Computed values

crystal, space group, system, method, result
Al3CuY2, P3m1, -, SG4, density of states within about 0.2 eV of the Fermi level 0.491 states/eV per atom
CaRbSbI6, P312, biaxially strained by -0.75% in the (0001) plane, HSE, strain normal to the (0001) plane 1.270 %